Formula & Case & Functional & Remark & Result \\
\hline
a free-standing (110) film of 6 cation layers cut from tetragonal (P42/nmc) Hf0.5Zr0.5O2 & indexed on a 3.6 × 3.6 × 5.2 Å cell, Hf and Zr in alternate planes, with 1 HF taken up on each face per 26 Å² cell & r2SCAN+rVV10 & not checked against measurements; it may have no barrier to the lower form; only metastable & cation Bader charge averaged over cation layer 1 on both sides (layer 1 = outermost) 2.67 e; cation Bader charge averaged over cation layer 2 on both sides (layer 1 = outermost) 2.68 e; cation Bader charge averaged over cation layer 3 on both sides (layer 1 = outermost) 2.68 e \\
a free-standing (101) film of 5 cation layers cut from tetragonal (P42/nmc) HfO2 & indexed on a 3.6 × 3.6 × 5.2 Å cell, with 2 H2O taken up on each face per 45 Å² cell & r2SCAN+rVV10 & not checked against measurements; it may have no barrier to the lower form; only metastable & cation Bader charge averaged over cation layer 1 on both sides (layer 1 = outermost) 2.66 e; cation Bader charge averaged over cation layer 2 on both sides (layer 1 = outermost) 2.67 e; cation Bader charge averaged over cation layer 3 on both sides (layer 1 = outermost) 2.67 e \\
isolated slab with 8 metal-atom layers built from bulk ferroelectric Pca21 ZrO$_{2}$ in the (101) orientation & polar axis c, with 1 × (Cl⁻ added on the positive face and H⁺ added on the negative face) per 37 Å² cell & r2SCAN+rVV10 & not checked against measurements & mean QTAIM charge of the cations in cation plane 1 from the surface at the positive end of the polarization 2.60 e; mean QTAIM charge of the cations in cation plane 2 from the surface at the positive end of the polarization 2.67 e; mean QTAIM charge of the cations in cation plane 3 from the surface at the positive end of the polarization 2.68 e; mean QTAIM charge of the cations in cation plane 4 from the surface at the positive end of the polarization 2.68 e; mean QTAIM charge of the cations in cation plane 5 from the surface at the positive end of the polarization 2.68 e; mean QTAIM charge of the cations in cation plane 6 from the surface at the positive end of the polarization 2.68 e \\